Computed values

| Compound | Case | Method | Remark | ²⁷Al isotropic hyperfine coupling constant [MHz] | ²⁷Al dipolar hyperfine coupling b (A_∥ = a_iso + 2b) [MHz] |
|---|---|---|---|---|---|
| α-Al2O3 | Mg–Zr complex (Mg_Al–Zr_Al), charge +1, spin 1/2, about C1 symmetry, nucleus: Al with 6 O at 1.85 to 1.95 Å, 3.28 Å from the atom with the most spin | HSE06 | the isotropic part lacks core polarization | -9.07 | 0.64 |
| w-AlN | Sc–Ti complex (Sc_Al–Ti_Al), charge 0, spin 1/2, about Cs symmetry, nucleus: Al with 4 N at 1.88 to 1.91 Å, 2.98 Å from the atom with the most spin, mean of 2 alike | HSE06 | the isotropic part lacks core polarization | 3.45 | 0.61 |